compound  symmetry  case  functional  remark  result
Sr3Ca4Zn(110) slab  P4/mmm  11.0 Å film  LDA  -  E_vac − E_F 1.5 eV
LaPtPdAl2  P4/nmm  neutral Al-on-Pt antisite, 30-atom cell  r2SCAN  -  near-Fermi-level density of states (DOS, window half-width ≈ 0.4 eV) 0.590 states/eV per atom
K2VBr6(001) slab  C2/m  11.8 Å film  HSE06  -  mean distance to the closest neighbouring atom 2.671 Å; vertical distance between the film's topmost and bottommost nuclei 9.528 Å; minimum distance between any two atoms 2.389 Å
NiSbS(001) slab  P2_13  8.8 Å film  PBEsol  -  E_vac − E_F 4.6 eV
In3AlAs3P  P4/mmm  -  r2SCAN  -  near-Fermi-level density of states (DOS, window half-width ≈ 0.4 eV) 0.443 states/eV per atom
TaMoRuCo4Rh  Amm2  -  HSE06  -  near-Fermi-level density of states (DOS, window half-width ≈ 0.4 eV) 0.469 states/eV per atom; ΔE_mix vs. Amm2 TaMoRuCo5 and Amm2 TaMoRuRh5 8.465 meV per atom
TiMo11  Cmmm  -  MACE-MPA-0 (machine-learned potential)  -  bulk modulus B_0 294 GPa
SnGe6STe6  Cm  neutral Ge vacancy (site 3 of 6), 42-atom cell  PBEsol  -  computed maximum gap around the Fermi energy 0.496 eV; computed HOMO-LUMO gap 0.000 eV
ScIrGa(100) slab  Pnma  9.5 Å film  PET-MAD-S 1.6 (machine-learned potential)  -  surface energy γ 1.7 J m⁻²
CaZrP2O8  C2/m  -  BEEF-vdW  -  ΔE_f -2.9 eV per atom
V4O3F5  Imm2  Ti_V center (next to 3 F and 3 O), 1 in 12  HSE06  doubtful: the cells may be in different spin or electronic states, so their differences needn't come from the stated change  computed maximum gap around the Fermi energy 0.983 eV; computed HOMO-LUMO gap 0.983 eV; maximum spin magnetic moment on a single atom 2.322 μ_B
CoCuC8N12  Cmmm  -  HSEsol  not the ground state; doubtful  computed energy band gap 2.6 eV
beta-CaB4O7  -  Sb_Ca center, 1 in 4  r2SCAN  -  substitution energy E_sub 8.0 eV
SrBeAsH  P4/nmm  neutral Be vacancy, 32-atom cell, from the pure elements  MACE-MPA-0 (machine-learned potential)  -  E_f 0.9 eV
SrRh6Ge3Si  P-6m2  Sb_Si center, 1 in 6  PET-MAD-S 1.6 (machine-learned potential)  -  substitution energy E_sub 1.5 eV
HfSnS3Te  Cm  neutral S-on-Te antisite (next to 3 Hf), 24-atom cell  HSE06+D3(BJ)  -  near-Fermi-level density of states (DOS, window half-width ≈ 0.4 eV) 0.029 states/eV per atom